{"compound": "Ge₃P₄", "space_group": "P4̄3m", "method": "revTPSS", "heat of formation [eV atom⁻¹]": 0.03}
{"compound": "SbBPAs", "space_group": "R3m", "method": "HSE06", "remark": "doubtful: it includes the strain energy of another functional's geometry", "heat of formation [eV atom⁻¹]": 0.01}
{"compound": "Ni5GeAs", "space_group": "P4/mmm", "method": "RPA@r²SCAN", "heat of formation [eV atom⁻¹]": -0.21}
{"compound": "Cu3VSe4", "space_group": "P-43m", "system": "started as P-43m", "method": "r2SCAN", "heat of formation [eV atom⁻¹]": -0.58}
{"compound": "BaSrMgLaTe₄", "space_group": "P2/m", "method": "r2SCAN", "heat of formation [eV atom⁻¹]": -1.68}
{"compound": "Nb₂CuCS₂", "space_group": "P3m1", "method": "RPA@r²SCAN", "heat of formation [eV atom⁻¹]": -0.89}
{"compound": "Ti₆Ge₂Ta", "space_group": "P6̄2m", "method": "r²SCAN-L", "heat of formation [eV atom⁻¹]": -0.25}
{"compound": "LaHg2Cd", "space_group": "Fm-3m", "method": "PBEsol", "heat of formation [eV atom⁻¹]": -0.53}
{"compound": "wurtzite HgSe", "measured": "HgSe (F-43m): formation enthalpy = -59.5 kJ/mol (298 K)", "method": "HSE06", "remark": "doubtful: it includes the strain energy of another functional's geometry", "heat of formation [eV atom⁻¹]": -0.30}
{"compound": "YCu₂GeP", "space_group": "I4mm", "method": "PBEsol", "heat of formation [eV atom⁻¹]": -0.62}
{"compound": "Sr₂CaCl₆", "space_group": "Immm", "method": "LDA", "remark": "doubtful: it includes the strain energy of another functional's geometry", "heat of formation [eV atom⁻¹]": -2.69}
{"compound": "BaSrPt₂Ga₃", "space_group": "Cm", "method": "r2SCAN", "heat of formation [eV atom⁻¹]": -0.79}
{"compound": "CoAgSn₂", "space_group": "P3̄m1", "method": "rSCAN", "remark": "doubtful: it includes the strain energy of another functional's geometry", "heat of formation [eV atom⁻¹]": 0.12}
{"compound": "PtPd₃Ga₄", "space_group": "R3", "method": "LDA", "remark": "doubtful: it includes the strain energy of another functional's geometry", "heat of formation [eV atom⁻¹]": -0.71}
{"compound": "KB6", "space_group": "Pm-3m", "method": "r2SCAN", "heat of formation [eV atom⁻¹]": -0.08}
{"compound": "LuIrAl", "space_group": "P6̄2m", "method": "HSE06", "remark": "doubtful: it includes the strain energy of another functional's geometry", "heat of formation [eV atom⁻¹]": -1.03}
{"compound": "TaRu₂", "space_group": "P6₄22", "method": "rVV10", "remark": "doubtful: it includes the strain energy of another functional's geometry", "heat of formation [eV atom⁻¹]": -0.03}
{"compound": "Ga₃Al₃P₂Sb₄", "space_group": "Cm", "method": "r2SCAN", "heat of formation [eV atom⁻¹]": -0.31}
{"compound": "ZrNi₂Si₅", "space_group": "I4/mmm", "method": "SOGGA", "heat of formation [eV atom⁻¹]": -0.42}
{"compound": "Ni₄TiSi₃", "space_group": "Cmm2", "method": "WC", "remark": "doubtful: it includes the strain energy of another functional's geometry", "heat of formation [eV atom⁻¹]": -0.48}
{"compound": "TaRu2Al2Ge", "space_group": "I4/mmm", "method": "PBEsol", "heat of formation [eV atom⁻¹]": -0.46}
{"compound": "GeZrTi₂O₈", "space_group": "P422", "method": "SevenNet-l3i5 (machine-learned potential)", "heat of formation [eV atom⁻¹]": -2.53}
{"compound": "LuGaSn₂", "space_group": "P4/nmm", "method": "r²SCAN-L", "remark": "doubtful: it includes the strain energy of another functional's geometry", "heat of formation [eV atom⁻¹]": -0.27}
{"compound": "Sr₄GeSeCl₂", "space_group": "P2/m", "method": "PBEsol", "heat of formation [eV atom⁻¹]": -1.63}